DFT results

TiSi2 (titanium disilicide) [#63], N(i) diffusion, in the fastest direction, along [001], under 1 bar each of NH3 and H2, as if the solution stayed dilute and no compound formed by r2SCAN+rVV10 + harmonic transition-state theory on rescaled r2SCAN geometries and vibrations (remark: not checked against measurements; an unconverged hop may be higher) -> log10 P (permeability in atoms/m/s, T = 100 °C) -14.3, log10 P (permeability in atoms/m/s, T = 400 °C) 2.6, log10 P (permeability in atoms/m/s, T = 800 °C) 10.7
CH3CH2OH adsorbed on Mo(110) precovered with 4.5 N(CH3)2 per nm², 1.12 nm² cell by rev-vdW-DF2 (remark: this method missed its lab check on clean surfaces; the layer rearranges into a higher form than its reference, and a lower one may exist) -> chemisorption or physisorption energy (negative if bound) -0.32 eV